Calculated properties

Crystal & Symmetry & Case & Functional & Remark & Result \\
\hline
Zr4TaN4 & I4/m, #87 & neutral point defect V_{Ta}, relative to the pure elements, supercell of 36 atoms & optPBE-vdW & doubtful: it includes the strain energy of another functional's geometry & formation energy 2.37 eV \\
IrIn2 & Fm-3m, #225 & - & PET-MAD-S 1.6 (machine-learned potential) & - & Voigt–Reuss–Hill shear modulus 28.83 GPa; VRH Young's modulus 79.91 GPa; C11 160.5 GPa; C12 94.62 GPa; C44 26.39 GPa; isotropic Poisson ratio (VRH) 0.386 \\
InBiS & C2/m, #12 & ultrathin sheet, 1-layer slab & optB88-vdW & - & valence band maximum below the vacuum level 5.03 eV \\
Cu8P & I4/mmm & (100) surface, 11.3 Å film & HSE & doubtful: it includes the strain energy of another functional's geometry & specific surface energy 1.32 J/m2 \\
Mo2BC & Cmcm, #63 & point defect P_{C}, 1 of 8 replaced & r²SCAN & - & lattice parameter along the a axis 3.142 Å; b-axis lattice constant 17.50 Å; c-axis lattice parameter 3.100 Å; mean distance between the dopant and its 6 nearest neighbours 2.368 Å; change in cell volume per atom 3.085 % \\
BaPtSi3 & I4mm, #107 & - & HSE & - & electronic DOS in a window of about ±0.2 eV centered on the Fermi energy 0.294 states/eV per atom \\
half-Heusler ZrRhSb & - & - & PET-MAD-S 1.6 (machine-learned potential) & - & bulk elastic modulus 135 GPa \\
Zn3Se2Te & P3m1 & neutral H interstitial, 48-atom cell, from the pure elements & GGA-PBEsol & doubtful & formation energy 1.64 eV \\
TaPdZn2(110) surface & P4/mmm, #123 & thickness t = 10.1 Å & MS-PBEl & doubtful: it includes the strain energy of another functional's geometry & specific surface energy 1.81 J/m2 \\
HfV6P4 & P-6m2 & - & PBEsol+DMFT & - & largest local d moment surviving at long times in the paramagnet 0.306 Bohr magnetons; largest instantaneous d-electron local moment 1.858 Bohr magnetons \\
ScIn2CrO6 & R3 & - & r²SCAN & - & formation energy per atom -2.45 eV per atom \\
Zr4CN3(11-20) surface & P-3m1, #164 & thickness t = 6.4 Å & HISS & - & electronic DOS in a window of about ±0.2 eV centered on the Fermi energy 0.445 states/eV per atom \\
SrPbSn2O6 & Imm2 & - & HSE & - & calculated maximum gap around the Fermi energy 2.800 eV; calculated E_gap (HOMO-LUMO) 2.800 eV \\
MgScPt(001) surface & Pnma, #62 & thickness t = 12.4 Å & HISS & - & electronic DOS in a window of about ±0.2 eV centered on the Fermi energy 0.460 states/eV per atom \\
Zr3V2Ag & P4/mmm, #123 & - & GGA-PBEsol & - & C33 147.0 GPa; C44 39.33 GPa; isotropic Poisson ratio (VRH) 0.386; polycrystalline P-wave velocity 4.696 km/s; transverse sound velocity vt of the polycrystalline aggregate 2.025 km/s; elastic-constant Debye temperature TD 259.2 K \\
ZrTiSe2Te2 & - & neutral point defect Ti_{Te} in a sheet, 36-site supercell & r²SCAN-L & doubtful & workfunction 4.64 eV \\
BeCu2GeSe4 & Amm2, #38 & - & optPBE-vdW & - & electronic DOS in a window of about ±0.4 eV centered on the Fermi energy 0.363 states/eV per atom \\
BaCa2MgSe4 & Cmcm, #63 & point defect I_{Se} (next to 4 Ca), 1 of 16 replaced & GGA-PBEsol & - & energy of substitution 0.86 eV \\
CaPt2 & P63/mmc & (10-10) surface, 9.3 Å film & GGA-PBEsol & - & workfunction 3.35 eV \\
Hf3Cr3AsP2 & P-62m & - & r²SCAN & - & mass per unit volume 10.49 g cm⁻³; average nearest-neighbor distance 2.513 Å; lattice parameter along the a axis 6.654 Å; c-axis lattice parameter 3.420 Å; mean P–neighbor distance (6 nearest neighbors) 2.576 Å; mean As–neighbor distance (6 nearest neighbors) 2.419 Å \\
MgAuP & P3m1, #156 & - & GGA-PBEsol & - & minimum optical phonon frequency ω_min at the Γ point (imaginary modes negative) 48.14 cm^-1 \\
Au3GeSb(010) surface & P-1, #2 & thickness t = 12.4 Å & HSEsol & doubtful: it includes the strain energy of another functional's geometry & specific surface energy 0.49 J/m2 \\
In3PAsSb & P-4m2, #115 & neutral point defect P_{i}, relative to the pure elements, supercell of 24 atoms & r²SCAN & - & formation energy 2.22 eV \\
Ta2Mo5 & I4/mmm, #139 & - & EAM (force field) & - & minimum optical phonon frequency ω_min at the Γ point (imaginary modes negative) 74.09 cm^-1 \\